Simulation summary

HSE06 predicts that a neutral Ti monovacancy in triclinic TiNb₂As [P1] (vs. pure elements, 32 atoms/cell) (remark: doubtful: it includes the strain energy of another functional's geometry) has an E_f of 3.0 eV.
r²SCAN gives Cu substituting for Si (site 1 of 2) in SiO2 [C2/c] (1 in 12) a net spin magnetic moment per cell of 3 Bohr magnetons and a largest local spin magnetic moment μ_spin of 1.141 Bohr magnetons.
r²SCAN predicts that rhombohedral BaLa₂Pt (112̄0) [R3̄m] (t_film = 4.2 Å) has an electronic density of states near the Fermi level (within about 0.2 eV) of 1.504 states/eV per atom.
PBEsol gives the (110) surface of CoPt3 [P4/mmm] (7.7 Å film) (remark: doubtful) a magnetic moment of 0.7 μB per atom.